DFT results

* orthorhombic LuWO$_{4}$ (Cmmm, no. 65): DFT (LDA) (remark: doubtful: it includes the strain energy of another functional's geometry) formation energy -2.9 eV per atom
* Y₂FeCoGe₄ (C2), ordered C2 structure: DFT-PBEsol formation energy -0.6 eV per atom
* Cu2InGaSe2Te2 (C2): SevenNet-l3i5 (machine-learned potential) formation energy -0.4 eV per atom
* hexagonal AlB$_{5}$N$_{4}$P$_{2}$ (P-6m2, no. 187): rVV10 formation energy -0.1 eV per atom
* rhombohedral CaBi$_{2}$GeO$_{6}$ (R3, no. 146): SevenNet-0 (machine-learned potential) formation energy -1.7 eV per atom
* rhombohedral Rh$_{3}$PtAl$_{4}$ (R-3m, no. 166): RPA@r²SCAN formation energy -1.0 eV per atom
* trigonal BaSrIn$_{2}$P$_{2}$ (P-3m1, no. 164): DFT-PBEsol formation energy -0.6 eV per atom
* V3Mn4Ga (Pmmm): DFT-PBEsol formation energy -0.3 eV per atom
* orthorhombic Co$_{4}$Ni (Immm, no. 71): BEEF-vdW formation energy 0.0 eV per atom
* trigonal MgMn$_{2}$O$_{8}$ (P-3m1, no. 164): DFT-PBEsol (remark: doubtful: it includes the strain energy of another functional's geometry) formation energy -1.5 eV per atom
* rhombohedral LiAg$_{2}$InCl$_{6}$ (R3, no. 146): PET-MAD-S 1.6 (machine-learned potential) formation energy -1.2 eV per atom
* Ni2Pd4Au3In3 (P3m1): vdW-DF-C09 (remark: doubtful: it includes the strain energy of another functional's geometry) formation energy -0.2 eV per atom